First-principles data

compound	functional	remark	log10 of the association constant at 25 °C
substitution of Cl⁻ for H₂O in [FeCl(H₂O)₅]⁺ to form [FeCl₂(H₂O)₄] in aqueous solution	r²SCAN-D4/SMD//B3LYP-D4 with 12 explicit outer waters	the same calculation in ωB97M-V/SMD missed its lab check; the method's mean absolute error on like measurements is 1.9 log units	0.6